First-principles data

Formula; Space group; Functional; Result
ZrNb2Al2; P4/mbm; r2SCAN; "absorption cross section per particle volume (C_abs/V) for a small sphere immersed in water, 400 to 700 nm 13 μm²/μm³; absorption cross section per particle volume (C_abs/V) for a small sphere immersed in water, 700 to 1350 nm 6.4 μm²/μm³"
Rb2CuHgBr6; P21/c; r²SCAN+U+rVV10; magnitude of the Cu spin magnetic moment with spin-orbit coupling 0.43 Bohr magnetons
C22H40N2O4; P-1, #2; r²SCAN+rVV10; E_f -0.27 eV/atom
Pt2Ag3Au3; Immm, #71; r2SCAN; bulk resistivity times mean free path along the axis where the product is largest 12.0 ×10⁻¹⁶ Ω m²
SrLaReN4; P2_1/m, #11; r2SCAN; "hull distance 0.0 meV atom⁻¹; cohesive energy 5.71 eV/atom; crystallographic density D_x 6.33 g cm⁻³; SOC-corrected formation energy -1.067 eV/atom"
BaPdV2O8; P-3, #147; r2SCAN; E_f -2.22 eV/atom
Sr2Pt4Ga3P; P-4m2; r2SCAN; "Bader partial charge averaged over Sr sites 1.44 e; Bader partial charge averaged over Pt sites -1.05 e; Bader partial charge averaged over Ga sites 0.53 e; Bader partial charge averaged over P sites -0.26 e"
SrNiRhCu; R3m, #160; r2SCAN; "bare conduction-electron plasma energy E_p 3.10 eV; lowest bare plasma energy over all polarisations 2.12 eV; position of the lowest plasmon resonance 7.11 eV; −Re(ε)/Im(ε) at a wavelength of 633 nm 0.18; solar energy absorption of an opaque layer 46 %; T_lum (film thickness 10 nm) 28 %"